Simulation summary

crystal & system & functional & remark & charge state stable throughout the band gap of In0.5Ga0.5As [e] \\
\hline
a Ga dangling bond (backed by two As and one O) with Zn in place of the Ga near the interface of Al2O3 on cation-terminated In0.5Ga0.5As(001) & 0.4 Å into the In0.5Ga0.5As from interface 1, the upper cation-terminated (001) face of In0.5Ga0.5As against Al2O3 & HSE06 & one site in one model; shallow levels aren't counted & 0.00 \\